Calculated properties

Crystal & System & Functional & Remark & Result \\
\hline
bare, distorted (100) surface of cubic TaN & surface Ta atom (bonded to 5 N, and to O of the adsorbate; 0.5 Å below the adsorbate-free surface's top heavy atom; one of 2 alike) beside reacted acetylacetone (enol) (split into C5H7O (on Ta) and OH (on Ta)), coverage 0.65 per nm² & r2SCAN on r2SCAN+rVV10 geometries & the thin slab distorts; the surface is metastable, as it has a lower form; other products may be lower & ground-state partial charge on Ta from Bader analysis 2.06 e; Q_Bader of Ta (final state, incl. core-hole charge) 1.58 e; full span of initial-state Ta 4f7/2 XPS shifts within the set of like atoms (highest − lowest) 0.26 eV \\
TaN(001)/a-HfO2/TaN(001) stack & Ta atom (bonded to 6 N at 2.21 to 2.29 Å and 1 Ta at 2.75 Å; 2.2 Å into the electrode from the electrode's outer plane) in a stack & DFT (r2SCAN) & one small model of the interface & Bader partial charge q of tantalum (ground state) 1.69 e \\